Computed values

| formula | symmetry | method | remark | formation energy [eV atom⁻¹] | expt. |
|---|---|---|---|---|---|
| HfV | P-6m2 | LAK | doubtful: it includes the strain energy of another functional's geometry | 0.36 | - |
| ScNbC₂ | #166 | DFT (PBEsol) | - | -0.69 | - |
| Y₃InGa₂N₆ | #156 | DFT (r2SCAN) | - | -0.96 | - |
| MoVS₄ | #187 | r2SCAN+rVV10 | doubtful: it includes the strain energy of another functional's geometry | -1.08 | - |
| Ti₄ZrN₅ | #166 | DFT (PBEsol) | - | -1.93 | - |
| CuIn₂ | #12 | DFT (PBE) | doubtful: it includes the strain energy of another functional's geometry | 0.13 | - |
| InGaS2 | I222 | DFT (PBEsol) | - | -0.47 | - |
| K₂HgZnAs₂ | #187 | DFT (r2SCAN) | - | -0.50 | - |
| AlScO₃ | #156 | DFT (PBE) | - | -3.12 | - |
| V₆GeSi | #200 | DFT (PBEsol) | - | -0.45 | - |
| LaBiSc₂O₆ | #121 | DFT (PBE) | - | -2.86 | - |
| AuPO₂ | #166 | PW91 | - | -0.36 | - |
| monoclinic gallium oxide | - | RPBE | doubtful: it includes the strain energy of another functional's geometry | -1.58 | formation enthalpy -1080 kJ/mol, or -2.24 eV/atom (298 K) |
| LaZnGa | #187 | DFT (PBE) | doubtful: it includes the strain energy of another functional's geometry | -0.51 | - |
| NbTaW₂Mo₄ | #166 | SCAN | doubtful: it includes the strain energy of another functional's geometry | -0.13 | - |
| ScInN₂ | #164 | DFT-LDA | doubtful: it includes the strain energy of another functional's geometry | -1.16 | - |